Simulation summary

D022 VAl3 [I4/mmm], +3% uniaxial strain along [110] by DFT-r2SCAN => mean carrier speed at the Fermi energy 2.198 10⁵ m/s, strain energy per atom 11.60 meV/atom, uniaxial stress (tension positive) 8.234 GPa
SrPb [Cmcm, orthorhombic], on the lattice of SrSn by DFT-PBEsol (remark: doubtful) => mean carrier speed at the Fermi energy 4.245 10⁵ m/s
Ni3Ge [Pm-3m, cubic], on the lattice of Ni3Sn by DFT-r2SCAN => mean carrier speed at the Fermi energy 1.475 10⁵ m/s, spin polarisation in the vicinity of the Fermi level -32.66 %, highest spin moment of any atom 0.060 μB
beta-PdCu, +2% uniaxial strain along [110] by DFT-PBEsol => mean carrier speed at the Fermi energy 3.634 10⁵ m/s, isotropically averaged Drude plasma energy 5.942 eV, direction-averaged resistivity scaling figure of merit (ρ0λ) 8.632 10⁻¹⁶ Ω m², strain energy per atom 2.255 meV/atom, uniaxial stress (tension positive) 2.725 GPa